Computed values

1. SnO (space group No. 29): DFT (r2SCAN) index of refraction for a-polarized light 2.488, n (E ∥ b) 2.466, n (E ∥ c) 2.504; vs measured: SnO (P4/nmm): refractive index = 2.78 (at 589 nm)
2. chalcopyrite-type CuPN2, holes in the valence band: r2SCAN with spin–orbit coupling Seebeck coefficient at 900 K and a carrier concentration of 1e+18 cm⁻³ 904 μV/K, Seebeck coefficient at 900 K and a carrier concentration of 1e+19 cm⁻³ 705 μV/K, Seebeck coefficient at 900 K and a carrier concentration of 1e+20 cm⁻³ 507 μV/K, Seebeck coefficient at 900 K and a carrier concentration of 1e+21 cm⁻³ 309 μV/K
3. HgSnS (space group No. 11): r2SCAN+rVV10 (remark: may be too low, without LO-TO splitting) maximum phonon frequency 282 cm⁻¹
4. Lu5Y3O12 (space group No. 24): DFT (r2SCAN) max. thickness-shear k² 0.0 %, max. e31,f (clamped film) 0.02 C/m2, maximum piezoelectric energy-harvesting figure of merit (FOM) 0.01 GPa
5. SrLa2Te4 (space group No. 122), absolute temperature 300 K: r2SCAN+rVV10 κph 1.3 W m-1 K-1, lattice thermal conductivity κ_pure of isotopically pure material 1.3 W m-1 K-1, lattice thermal conductivity including grain-boundary scattering (100 nm grains) 1.1 W m-1 K-1, lattice thermal diffusivity αL 1.1 mm²/s, CV/V 1.23 MJ/(m³ K), heat-capacity-weighted mean anharmonic linewidth relative to frequency (%) 1.5
6. SrRhSbO6 (space group No. 149): DFT (r2SCAN) (remark: has imaginary modes; may be too low, without LO-TO splitting) maximum phonon frequency 680 cm⁻¹
7. RbInS2 (space group I4/mcm): r2SCAN+rVV10 and r2SCAN electron Fröhlich parameter αe 1.10, electron-polaron binding energy Eb 35 meV, electron effective mass including polaronic renormalisation 0.37 m₀, Fröhlich polaron coupling constant for holes 2.22, hole-polaron binding energy Eb 72 meV, polaron mass for holes 2.1 m₀
8. Ba4BiAsO (space group No. 107): r2SCAN+rVV10 shortest Ba–O bond length 2.56 angstrom, shortest Ba–As bond length 3.26 angstrom, shortest Ba–Bi bond length 3.59 angstrom
9. chalcopyrite CuAlSe2: DFT (r2SCAN) peak center of the strongest Raman line 186 cm⁻¹, area percentage of the strongest Raman peak 62, absolute Raman efficiency of the dominant peak 2200 ×10⁻⁹ per cm per sr, Raman scattering efficiency integrated over the whole spectrum 3500 ×10⁻⁹ per cm per sr, average high-frequency dielectric constant ε∞ 6.96; vs measured: electronic permittivity = 6.3 (298 K, from refractive index squared)
10. Cu2O (space group No. 74), electron transport: r2SCAN with spin–orbit coupling (remark: The undoped crystal's own electrons and holes change the coefficient by 10 μV/K or more up to 10¹⁸ per cm³ at 300 K, up to 10¹⁹ at 600 K and up to 10¹⁹ at 900 K, and the second set's often at heavier doping and lower temperature too. Those values hang on the overlap, and on giving electrons and holes the same relaxation time. r2SCAN can close a real gap. HSE06 gives these bands a gap of 0.80 eV) peak thermoelectric power factor per relaxation time at 300 K 1.1 ×10¹⁰ W/(m K² s), peak thermoelectric power factor per relaxation time at 600 K 3.2 ×10¹⁰ W/(m K² s), peak thermoelectric power factor per relaxation time at 900 K 5.8 ×10¹⁰ W/(m K² s)
11. 15R-ZnS: DFT (r2SCAN) a-axis CTE at 300 K 7.4 10⁻⁶/K, thermal expansion coefficient along the b axis at 300 K 7.4 10⁻⁶/K, linear thermal expansion coefficient along the c axis at 300 K 6.7 10⁻⁶/K; vs measured: ZnS (hexagonal, P63mc): linear thermal expansion coefficient = 6.5 10⁻⁶/K (in the basal plane); ZnS (wurtzite, P63mc): linear thermal expansion coefficient = 4.4 10⁻⁶/K (along c, 298 K)
12. Ta2RuPtSn2 (space group No. 122), absolute temperature 300 K: DFT (r2SCAN) phonon thermal conductivity in the a direction inside one 100 nm grain 6.6 W m-1 K-1, intragranular κ_lat along the b axis (grain size 100 nm) 6.6 W m-1 K-1, lattice contribution to the thermal conductivity along c within one grain of size 100 nm 5.8 W m-1 K-1